Pd3Mg (#139) by SCAN → average vF 2.930 10⁵ m/s
CeGa (#63), biaxially strained by +2% in the (001) plane by DFT (PBEsol) → average vF 0.650 10⁵ m/s, near-EF spin polarization 73.94 %, maximum site-projected spin moment 0.603 μ_B, energy relative to the unstrained structure 6.900 meV atom⁻¹, avg. in-plane stress (+ = tension) 2.137 GPa